crystal	space group	case	method	result
Fe2IrCo2NiGa2	P-4m2	neutral Ni-on-Ga antisite, 32-atom cell	DFT-r2SCAN	density of electronic states g(E) within roughly 0.4 eV on either side of the Fermi level 0.458 states/eV per atom; spin polarization P close to the Fermi level -40.04 %; largest single-site spin moment (m_max) 3.022 μB
SrZn2AlSi(100) surface	I4mm, tetragonal	6.4 Å thick	r2SCAN+D3(BJ)	workfunction 3.68 eV